First-principles data

Task: estimate the DFT (PBE) result for a thin (001)-oriented layer of ScAg2 (about 14 Å thick, with Cu for the outermost Ag).
Answer: avg. NN distance rNN 2.820 angstrom, thickness between the outermost atoms 11.43 angstrom and nearest-neighbor distance between a substituted site and the rest of the film 2.754 angstrom

Q: What does DFT (PBEsol) give for tetragonal ordered Ga0.2Al0.8As(100) surface (I-4, no. 82) (13.5 Å film)?
A: The VBM depth below vacuum is 4.95 eV.

Q: What does DFT (PBE) give for oxygen replacing nitrogen (ON) (next to 3 In and 3 Sc) in triclinic Sc4In3N7 (P-1, no. 2) (1 in 14)?
A: The calculated maximum gap around the Fermi energy is 1.452 eV and the calculated gap between the highest occupied and lowest unoccupied levels is 0.000 eV.

Task: estimate the DFT (PBE) result for orthorhombic Pd3B(001) surface (Pnma, no. 62) (7.2 Å film) (remark: doubtful: it includes the strain energy of another functional's geometry).
Answer: specific surface energy 1.43 J/m2